Within HSE06 ΔSCF on r2SCAN+rVV10 geometries, a surface Al atom (bonded to 3 N, and to F of the adsorbate; 0.1 Å above the adsorbate-free surface's top heavy atom; one of 3 alike) beside reacted hexafluorobutadiene (split into 3 × F (on Al) and C4F3 (on Al and N)) on bare AlN(10-10) surface (coverage 1.08 × 10¹⁴ cm⁻²) (remark: its lab check passed, but had no case like this; its calibration, in a metal, may not carry over; other products may be lower) is found to have an Al 2p3/2 binding energy (referenced to the vacuum level of the adsorbate-free surface, calibrated to one measured line) of 77.96 eV.
Within PBEsol ΔSCF on r2SCAN+rVV10 geometries, a surface Al atom (bonded to 4 O, and to F of the adsorbate; 1.1 Å below the adsorbate-free surface's top heavy atom) beside reacted WF6 (split into F5W (on Al and O) and F (on Al)) on bare a-Al2O3 (coverage 0.90 × 10¹⁴ cm⁻²) (remark: its lab check passed, but had no case like this; one small patch, and a learned potential made the glass; its calibration, in a metal, may not carry over; other products may be lower) is found to have an Al 2p3/2 binding energy (referenced to the vacuum level of the adsorbate-free surface, calibrated to one measured line) of 80.23 eV.
Within r2SCAN ΔSCF on r2SCAN+rVV10 geometries, a surface Al atom (bonded to 6 Al, and to Cl of the adsorbate; 0.4 Å above the adsorbate-free surface's top heavy atom; one of 2 alike) beside reacted Cl2 (split into 2 × Cl (on Al)) on uncovered (111) face of aluminum (coverage 0.91 × 10¹⁴ cm⁻²) (remark: its lab check passed, but had no case like this; other products may be lower) is found to have an Al 2p3/2 core-level binding energy (CLBE, Fermi-level reference, aligned to one measured peak) of 73.01 eV, an Al 2p3/2 chemical shift referenced to the substrate's own Al 2p3/2 line of 0.36 eV, an Al 2p3/2 BE shift from the substrate line (initial-state part only) of 0.28 eV and an Al 2p3/2 final-state shift vs. the substrate line of 0.08 eV.